Calculated properties

formula, space group, system, theory, remark, result
PtNi2Si3, #160, "(11-20) face, 5.6 Å slab", HSE12, doubtful: it includes the strain energy of another functional's geometry, surface energy per unit area 1.58 J m-2
Ba2CuGa3Ge4, #21, -, r²SCAN, -, DOS within ~0.4 eV of EF 0.285 states/eV per atom
W2SSe3, P3m1, "neutral W vacancy (site 1 of 4), 48-atom cell, from the pure elements", r²SCAN+rVV10, -, defect formation enthalpy ΔHf 5.04 eV
Ti4GaS8, F-43m, "(001) surface, 14.8 Å film", MS-B86bl, -, work function 4.54 eV
Pb2CdSe3, #164, "(10-10) face, 10.9 Å slab", GGA-PBEsol, -, surface energy per unit area 0.45 J m-2
TaVWSi6, #42, "(110) face, 7.9 Å slab", HSE06, -, calculated energy gap 0.00 eV
Ta2CrFe3, #166, "vanadium substituting for Cr, sublattice concentration 1/4", SOGGA, -, DOS within ~0.4 eV of EF 1.263 states/eV per atom; spin polarization near the Fermi level -11.41 %; total magnetization of the cell 5.988 μB; maximum spin magnetic moment on a single atom 0.613 μB
ZrCd, #129, "(110) face, 4.3 Å slab", HISS, -, work function 3.62 eV
ZrTi2Pt9, #123, "Cr substituting for Ti, sublattice concentration 1/4", PET-OMat-S (machine-learned potential), -, ΔE_sub 2.31 eV
Tl2Hg3Se4, #15, "neutral Hg on the Tl site, 36-atom supercell, elemental reference states", GGA-PBEsol, -, defect formation enthalpy ΔHf 1.13 eV
rock-salt zinc(II) oxide, #225, "Ca substituting for Zn, sublattice concentration 1/27", r²SCAN, -, ΔE_sub -3.00 eV
Hf4RuZn3, P4/mmm, "(110) surface, 6.9 Å film", GGA-PBEsol, -, work function 4.31 eV